* methylated amorphous SiO₂ with 2.8 × 10¹⁴ Si-CH₃/cm² and 1.4 × 10¹⁴ OH/cm² (SiOCH model), reaction MeSH → SMe* + H* (by S-H scission, opening one of the surface's Si-O bonds; MeSH = methanethiol), 1.45 nm² of surface per supercell: r2SCAN+rVV10 (remark: one patch of a glass that a learned potential made; the slab may have a lower form) Bader charge of the reacting Si atom at the transition state 3.27 e, Bader charge of the reacting O atom at the transition state -1.56 e, Bader charge of the reacting S atom at the transition state -0.57 e, Bader charge of the reacting H atom at the transition state 0.44 e